[r2SCAN+rVV10 with HSE06 band edges] monoclinic CuMgInTe3 [Cm], magnesium-site lithium (Li_Mg), growth conditions most conducive to defect formation: defect formation energy E^f for a mid-gap Fermi level = -0.08 eV
[r2SCAN with HSE06 band edges] clinobarylite (BaBe2Si2O7), silicon-site aluminum (Al_Si), growth conditions most conducive to defect formation: formation energy (charge +1, Fermi level at VBM) = 1.58 eV, formation energy (charge 0, Fermi level at VBM) = 2.03 eV, formation energy (charge -1, Fermi level at VBM) = 3.59 eV
[r²SCAN] Ca2MnNbO6 [P21/c]: formation energy from the elements = -2.96 eV atom⁻¹
[r2SCAN with HSE06 band edges] zincblende gallium monoarsenide [F-43m], gallium-site chromium (Cr_Ga): 300 K emission peak width (FWHM) for capture of a VBM hole by the -1 charge state = 0.19 eV
[HSE06] orthorhombic ordered CdTe0.25Se0.75 [Pmm2], selenium monovacancy (V_Se), Wyckoff site 2g, x = 0, y = 0.26, z = 0.78 (remark: further charges may be stable): transition level (2+/0) above Ev = 1.01 eV, transition level (2+/0) below Ec = 0.27 eV
[r²SCAN] orthorhombic ErCd3(110) [Cmcm], top layer Cd, then Cd and Cd: half the trace of the surface stress tensor (tensile positive) = 0.7 N/m
[r²SCAN] tetragonal Ba3Sc2Cr2As2O5(103) [I4/mmm], top layer a half-occupied layer of Ba, then As: surface energy γ = 0.94 J/m^2
[r2SCAN with HSE06 band edges] tetragonal ScGeSbO6 [P42nm], oxygen-site nitrogen (N_O), 4c lattice site at (0.18, 0.18, 0.49) in reduced coordinates: acceptor level (0/1-) above Ev = 2.15 eV, acceptor level (0/1-) below Ec = 1.64 eV